First-principles data

r²SCAN gives Hf₈RaC₂N₈ (Pm, No. 6) (ISPIN = 1) a density of 11.18 g/cm³, a cohesive energy of 7.26 eV/atom and a states at Fermi level of 0.095 per eV per atom. r²SCAN gives Ru₄Tl₄O₁₃ (R-3m, No. 166) a density of 8.83 g/cm³, an energy above competing phases of -2 meV/atom, a cohesive energy of 4.41 eV/atom and a states at Fermi level of 0.20 per eV per atom. r²SCAN predicts that W₂₄N₄₇Br (P1, No. 1) has a density of 5.87 g/cm³, an energy above competing phases of 197 meV/atom and a cohesive energy of 6.08 eV/atom. r²SCAN+U predicts that Ir₂Ni₂₉O₃₂ (C2/m, No. 12) has a density of 7.31 g/cm³ and an energy above competing phases of 65 meV/atom. r²SCAN+rVV10 predicts that Mg2GaSbN4 (P2/c) has a density of 5.94 g/cm³ and a cohesive energy of 4.08 eV/atom. r²SCAN predicts that Zr₁₂Al₄N₉ (P-62m, No. 189) has a density of 6.24 g/cm³, an energy above competing phases of 155 meV/atom, a cohesive energy of 6.44 eV/atom and a states at Fermi level of 0.39 per eV per atom. r²SCAN gives MgAcLiN₂ (P2/m, No. 10) a density of 6.37 g/cm³, an energy above competing phases of 91 meV/atom and a cohesive energy of 4.17 eV/atom. r²SCAN+rVV10 gives SnMgSe₃ (Fddd, No. 70) a density of 5.12 g/cm³, an energy above competing phases of 47 meV/atom and a cohesive energy of 3.47 eV/atom. HSEsol gives In₂₃BeAg₇MgAs₁₆Se₁₆ (P1, No. 1) a density of 5.64 g/cm³ and an energy above competing phases of 23 meV/atom. r²SCAN+rVV10 predicts that delafossite AgAlO2 (R-3m) has a density of 6.35 g/cm³, an energy above competing phases of -59 meV/atom and a cohesive energy of 5.38 eV/atom. r²SCAN+U+rVV10 predicts that AlNi₂LiO₆ (C2/m, No. 12) has a density of 4.27 g/cm³ and an energy above competing phases of 82 meV/atom. r²SCAN+rVV10 predicts that Al₆GaSb₇ (R3, No. 146) has a density of 4.42 g/cm³, an energy above competing phases of 1 meV/atom and a cohesive energy of 3.45 eV/atom. r²SCAN predicts that L12 IrMn₃ has a density of 10.63 g/cm³, an energy above competing phases of -57 meV/atom, a cohesive energy of 4.56 eV/atom and a states at Fermi level of 0.37 per eV per atom. In experiments on it, the density is 11070 kg/m³ (L12 (AuCu3 type)). r²SCAN+rVV10 predicts that Mg₄BiLiTe₃ (R3m, No. 160) has a density of 4.13 g/cm³, an energy above competing phases of 53 meV/atom and a cohesive energy of 2.90 eV/atom. PBEsol gives NiZr₄Ge (I422, No. 97) a density of 7.38 g/cm³, an energy above competing phases of 44 meV/atom and a states at Fermi level of 1.14 per eV per atom. r²SCAN predicts that PdNi₅Ti₂ (P3m1, No. 156) has a density of 8.55 g/cm³, an energy above competing phases of 41 meV/atom, a cohesive energy of 5.05 eV/atom and a states at Fermi level of 0.18 per eV per atom.